Computed values

At the MACE-MPA-0 (machine-learned potential) level, Hg$_4$S$_3$Se (P3m1) shows a G$_{VRH}$ of 13.97 GPa, an E$_{VRH}$ of 38.00 GPa, an elastic stiffness coefficient c$_{11}$ of 64.67 GPa, an elastic stiffness coefficient c$_{12}$ of 38.62 GPa, an elastic stiffness coefficient c$_{13}$ of 30.98 GPa and an elastic stiffness coefficient c$_{33}$ of 78.39 GPa.